Calculated properties

formula; space group; functional; result
WPd3; P63/mmc; PBEsol; "single-crystal elastic constant C33 446.6 GPa; single-crystal elastic constant C44 78.20 GPa; Poisson's ratio (Voigt–Reuss–Hill average) 0.326; longitudinal wave velocity of the polycrystalline aggregate 5.189 km/s; shear sound speed (polycrystalline) 2.639 km/s; Θ_D (elastic) 360.1 K"
Pt5Cd; P4/mmm; PBEsol; "single-crystal elastic constant C33 309.6 GPa; single-crystal elastic constant C44 75.12 GPa; Poisson's ratio (Voigt–Reuss–Hill average) 0.381; longitudinal wave velocity of the polycrystalline aggregate 4.083 km/s; shear sound speed (polycrystalline) 1.791 km/s; Θ_D (elastic) 241.3 K"
K2CaMgAs2; P-4m2; HISS; "single-crystal elastic constant C33 44.28 GPa; single-crystal elastic constant C44 11.12 GPa; Poisson's ratio (Voigt–Reuss–Hill average) 0.252; longitudinal wave velocity of the polycrystalline aggregate 4.255 km/s; shear sound speed (polycrystalline) 2.451 km/s; Θ_D (elastic) 260.9 K"
TiAg2Ga; P63/mmc; PBEsol; "single-crystal elastic constant C33 207.0 GPa; single-crystal elastic constant C44 38.83 GPa; Poisson's ratio (Voigt–Reuss–Hill average) 0.348; longitudinal wave velocity of the polycrystalline aggregate 4.660 km/s; shear sound speed (polycrystalline) 2.250 km/s; Θ_D (elastic) 293.5 K"
B3N2P; I-4m2; PBEsol; "single-crystal elastic constant C33 567.1 GPa; single-crystal elastic constant C44 292.1 GPa; Poisson's ratio (Voigt–Reuss–Hill average) 0.147; empirical-model Hv 38.13 GPa; longitudinal wave velocity of the polycrystalline aggregate 13.54 km/s; shear sound speed (polycrystalline) 8.709 km/s"
PtNi2Si4; R-3m; HSEsol; "single-crystal elastic constant C33 422.4 GPa; single-crystal elastic constant C44 93.06 GPa; Poisson's ratio (Voigt–Reuss–Hill average) 0.330; longitudinal wave velocity of the polycrystalline aggregate 6.219 km/s; shear sound speed (polycrystalline) 3.133 km/s; Θ_D (elastic) 442.4 K"
Ti4GaSi; I422; HSE06; "single-crystal elastic constant C33 305.7 GPa; single-crystal elastic constant C44 119.5 GPa; Poisson's ratio (Voigt–Reuss–Hill average) 0.219; longitudinal wave velocity of the polycrystalline aggregate 7.397 km/s; shear sound speed (polycrystalline) 4.436 km/s; Θ_D (elastic) 581.8 K"
AgY2ScC; P4/mmm; PBEsol; "single-crystal elastic constant C33 192.3 GPa; single-crystal elastic constant C44 45.17 GPa; Poisson's ratio (Voigt–Reuss–Hill average) 0.266; longitudinal wave velocity of the polycrystalline aggregate 5.266 km/s; shear sound speed (polycrystalline) 2.973 km/s; Θ_D (elastic) 357.0 K"
MnOsSi4; P4/mmm; PBEsol; "single-crystal elastic constant C33 444.9 GPa; single-crystal elastic constant C44 105.1 GPa; Poisson's ratio (Voigt–Reuss–Hill average) 0.238; longitudinal wave velocity of the polycrystalline aggregate 7.034 km/s; shear sound speed (polycrystalline) 4.126 km/s; Θ_D (elastic) 569.8 K"
Nb7Pt; I4/mmm; HSE06; "single-crystal elastic constant C33 323.5 GPa; single-crystal elastic constant C44 66.34 GPa; Poisson's ratio (Voigt–Reuss–Hill average) 0.339; longitudinal wave velocity of the polycrystalline aggregate 5.458 km/s; shear sound speed (polycrystalline) 2.697 km/s; Θ_D (elastic) 348.2 K"
SrScZn2Ga2; P-3m1; PBEsol; "single-crystal elastic constant C33 89.32 GPa; single-crystal elastic constant C44 34.75 GPa; orientationally averaged unscreened plasma frequency 3.991 eV; ħω_p,ab 4.332 eV; Drude plasma energy ħω_p along the c axis 3.203 eV; direction-averaged ρλ 17.57 10⁻¹⁶ Ω m²"
Ca4BiSe2I; I4/mmm; PBEsol; "single-crystal elastic constant C33 83.44 GPa; single-crystal elastic constant C44 18.10 GPa; Poisson's ratio (Voigt–Reuss–Hill average) 0.237; longitudinal wave velocity of the polycrystalline aggregate 3.973 km/s; shear sound speed (polycrystalline) 2.332 km/s; Θ_D (elastic) 250.1 K"
LaPtSiN; P4/nmm; PBEsol; "single-crystal elastic constant C33 326.4 GPa; single-crystal elastic constant C44 79.36 GPa; Poisson's ratio (Voigt–Reuss–Hill average) 0.306; longitudinal wave velocity of the polycrystalline aggregate 5.151 km/s; shear sound speed (polycrystalline) 2.721 km/s; Θ_D (elastic) 356.6 K"
Hf3Ru2Ni; P4/mmm; PBEsol; "single-crystal elastic constant C33 271.5 GPa; single-crystal elastic constant C44 73.95 GPa; orientationally averaged unscreened plasma frequency 4.627 eV; ħω_p,ab 4.435 eV; Drude plasma energy ħω_p along the c axis 4.988 eV; direction-averaged ρλ 10.68 10⁻¹⁶ Ω m²"
Ca2ScS3; P-3m1; r2SCAN; "single-crystal elastic constant C33 134.8 GPa; single-crystal elastic constant C44 63.06 GPa; Poisson's ratio (Voigt–Reuss–Hill average) 0.214; longitudinal wave velocity of the polycrystalline aggregate 7.006 km/s; shear sound speed (polycrystalline) 4.225 km/s; Θ_D (elastic) 504.8 K"
MnNbAl; P63/mmc; HSEsol; "single-crystal elastic constant C33 210.0 GPa; single-crystal elastic constant C44 56.10 GPa; maximum site-projected spin moment 3.872 μB; Poisson's ratio (Voigt–Reuss–Hill average) 0.241; longitudinal wave velocity of the polycrystalline aggregate 6.009 km/s; shear sound speed (polycrystalline) 3.508 km/s"